{"formula": "elementary step CCHCHCHCHCC* → CHCHCHC* + CHCC* over Al/Cu-terminated CuAl2(101) (θ phase)", "xc": "RPBE//rev-vdW-DF2", "remark": "the surface itself rearranges; the barrier may be far too high, as the path may not begin at the reactant's lowest pose", "activation energy from the adsorbed reactant [eV]": 1.70}
{"formula": "the reaction MoOCl4* → MoCl4* + O* on Si-terminated tetragonal MoSi2(112) precovered with 3.2 N(CH3)2 per nm²", "case": "1.24 nm² cell", "xc": "rev-vdW-DF2", "remark": "this method missed its lab check on clean surfaces' barriers; only an estimate, as no saddle converged", "activation energy from the adsorbed reactant [eV]": 0.00, "Ea,app (from the gas-phase reactant) [eV]": -2.59}
{"formula": "RhCl(CO)2* → Rh(CO)2* + Cl* on Rh(211) precovered with 11.2 H/nm²", "case": "supercell area of 1.07 nm²", "xc": "r2SCAN+rVV10//rev-vdW-DF2", "remark": "the same calculation in rev-vdW-DF2 missed its lab check on clean surfaces' barriers; the barrier may be too high, as the path starts above the reactants' lowest state; the slab's lower magnetic state isn't used", "activation energy from the adsorbed reactant [eV]": 0.43}
{"formula": "the reaction CH3CH2I* → CH3CHI* + H* on Ru(0001) precovered with 1.3 dmpd per nm²", "case": "1.59 nm² cell, dmpd: 2,4-dimethylpentadienyl", "xc": "optB88-vdW//rev-vdW-DF2", "remark": "the same calculation in rev-vdW-DF2 missed its lab check on clean surfaces' barriers; only an estimate, as no saddle converged; further bonds break past the saddle", "activation energy from the adsorbed reactant [eV]": 1.00, "activation barrier for the back reaction starting from separately adsorbed products [eV]": 0.96}
{"formula": "reaction SiH3N(CH3)2* → N(CH3)2* + SiH3* on Co/Si-terminated CoSi(100) precovered with 3.2 Me-amd per nm²", "case": "1.56 nm² cell, Me-amd: N,N'-dimethylacetamidinate", "xc": "RPBE//rev-vdW-DF2", "remark": "it may split as it lands; the layer has a lower arrangement that the search missed; only an estimate, as no saddle converged; the reactant is unbound in this method, so this means little", "activation energy from the adsorbed reactant [eV]": 1.36}
{"formula": "CCHCHCC(a) → CCHCHC(a) + C(a) on the iridium (100) surface", "xc": "rev-vdW-DF2", "remark": "this method missed its lab check", "activation energy from the adsorbed reactant [eV]": 1.38}
{"formula": "Hf(NH3)F3* → HfF3* + NH3* on Hf/N-terminated HfN(100)", "xc": "RPBE//rev-vdW-DF2", "activation energy from the adsorbed reactant [eV]": 0.41}
{"formula": "the reaction SiH3SiH2* → SiH3* + SiH2* on Si-terminated Mo5Si3(110)", "xc": "rev-vdW-DF2", "remark": "this method missed its lab check", "activation energy from the adsorbed reactant [eV]": 0.34}